First-principles data

Task: estimate the RPBE-D3//r2SCAN+rVV10 result for acetic acid adsorbed on Si(100)-(2×1), with one H on each dimer atom (coverage 0.85 per nm², reacted: 1 of its O on 1 Si, 1 of its C on 1 Si, inserted into a surface bond, and in the surface 1 Si-Si bond opened) (remark: not checked against measurements; other products may be lower).
Answer: reactive adsorption energy from the gas (negative if exothermic) -0.26 eV

Task: estimate the HSE06-D3//r2SCAN+rVV10 result for acetone adsorbed on amorphous SiO2 with 4.1 Si-CH3 per nm² (coverage 0.69 per nm², reacted: C4H9O (with CH3 from the surface, on Si)) (remark: not checked against measurements; one small patch, and a learned potential made the glass; other products may be lower).
Answer: reactive adsorption energy from the gas (negative if exothermic) -1.63 eV